Simulation summary

Crystal	Symmetry	Case	Method	Remark	Result
Zr₄Nb₅	P3̄m1, no. 164	-	r2SCAN+SOC	-	DOS within ~0.2 eV of E_F 1.203 states/eV per atom
Mo₄IrRhCu₂	P4/mmm, no. 123	ε_biax = -4.5% in the (001) plane	DFT (LDA)	-	DOS within ~0.2 eV of E_F 0.928 states/eV per atom
Ag₄Au₄Al	Cm, no. 8	ε_biax = -2% in the (001) plane	DFT-PBEsol	-	DOS within ~0.2 eV of E_F 0.291 states/eV per atom; strain energy 4.449 meV per atom; mean biaxial stress (tension positive) -2.178 GPa
Ti₅Pt	Cmmm, no. 65	-	WC	-	DOS within ~0.2 eV of E_F 1.303 states/eV per atom
Ti₅RuFe₄	P4/mmm, no. 123	-	PBEsol+SOC	-	DOS within ~0.2 eV of E_F 0.338 states/eV per atom
Mo₂IrGe₂	P4/mbm, no. 127	-	DFT-PBEsol	-	DOS within ~0.2 eV of E_F 0.948 states/eV per atom
alpha-ditantalum carbide	P3̄m1, no. 164	ε_biax = -4.5% in the (101̄0) plane	HSEsol	-	DOS within ~0.2 eV of E_F 0.133 states/eV per atom
CsNbCl₃	P6₃/mmc, no. 194	-	SCAN	doubtful: a missing or small moment may come from starting with too little spin, or none	DOS within ~0.2 eV of E_F 0.369 states/eV per atom
FeB-type MnB	Pnma	-	DFT-r2SCAN	-	DOS within ~0.2 eV of E_F 0.214 states/eV per atom; spin polarisation near the Fermi level -23.12 %; largest on-site spin moment 2.276 Bohr magnetons
Hf₂PdN	Cmcm, no. 63	-	DFT-r2SCAN	-	DOS within ~0.2 eV of E_F 0.607 states/eV per atom
V4Fe5Ge	P4/mmm	-	DFT-PBEsol	-	DOS within ~0.2 eV of E_F 1.142 states/eV per atom; spin polarisation near the Fermi level 62.52 %; largest on-site spin moment 0.970 Bohr magnetons; E_MCA (positive: easy axis, negative: easy plane) 0.003 meV per atom; MAE per unit volume (positive for easy-axis anisotropy) 0.039 MJ/m³; M_orb for the most magnetic atomic species 0.007 Bohr magnetons
Zr6In2N	P4/mmm	-1% uniaxial strain along [110]	DFT-PBEsol	-	DOS within ~0.2 eV of E_F 0.988 states/eV per atom; strain energy 0.789 meV per atom; uniaxial stress σ (positive in tension) -1.172 GPa